Al₃LuO₆ (R3) was studied in optB88-vdW (remark: doubtful), where its directionally averaged hole effective mass (harmonic mean) equals 2.342 m₀.